Simulation summary

amorphous InGaZnO<sub>4</sub> with a low mass density of 5.24 g cm⁻³, H atom (neighbours Ga at 1.71 Å (which has 2 O), Ga at 1.77 Å (3 O); nearest O at 2.70 and 2.72 Å) at an O vacancy holding one H (charge 0; as H on metal; the missing O was bonded to 2 Ga and 1 Zn; nearest metals Ga at 1.7 Å, Ga at 1.8 Å, Zn at 3.1 Å, Zn at 3.4 Å and In at 3.8 Å) / HSE06 on r2SCAN geometries (remark: a learned potential made the glass; this form is never the stable one in HSE06) / s-projected atomic spin population (PAW sphere): 0.024 electrons